Computed values

## Si/Ti-terminated (131) surface of C54-type TiSi2 containing one Ru-on-Ti point defect 0.6 Å deep, a < b < c setting
rev-vdW-DF2 results
distance between Ru and the closest Ti atom: 3.05 Å